{"compound": "O vacancy near the interface of SiO₂ on Si₀.₅Ge₀.₅(001) strained to Si", "system": "layer: amorphous SiO₂, distance from interface 2: 4.5 Å, bonded atoms: 2 Si", "method": "hybrid DFT (HSE06)", "remark": "one site in one model; one charge is only metastable; this method missed its lab check", "+1/0 trap level above the Si₀.₅Ge₀.₅ valence band edge [eV]": -2.40, "(+1/0) charge transition level below the CBM of Si₀.₅Ge₀.₅ [eV]": 3.14, "+1/0 trap level above the valence band edge of amorphous SiO₂ [eV]": 2.00, "conduction band minimum of amorphous SiO₂ minus the (+1/0) charge transition level [eV]": 5.47}
{"compound": "a Ge vacancy near the interface of pseudomorphic Si0.5Ge0.5 on Si(001)", "system": "0.7 Å into the Si0.5Ge0.5 from interface 1, at a site bonded to 1 Ge + 3 Si", "method": "HISS", "remark": "one site in one model; a nearby site is lower; a lower state of another sort isn't counted; includes a wider rearrangement of the stack; the same calculation in HSE06 missed its lab check", "0/-1 trap level above the Si₀.₅Ge₀.₅ valence band edge [eV]": 0.51, "-1/-2 trap level above the Si₀.₅Ge₀.₅ valence band edge [eV]": 0.79}
{"compound": "near-interfacial H_i defect in a heterostructure of HfO₂/SiO₂ on Si₀.₅Ge₀.₅(001) epitaxially strained to Si", "system": "3.0 Å into the amorphous SiO2 from interface 2, the first interface of SiO2 with HfO2, bonded to 1 O at charge +1, bonded to 1 Si at charge -1", "method": "DFT (r2SCAN)", "remark": "one site in one model; one charge is only metastable; a lower state of another sort isn't counted; the same calculation in HSE06 missed its lab check", "+1/-1 trap level above the Si₀.₅Ge₀.₅ valence band edge [eV]": -0.62}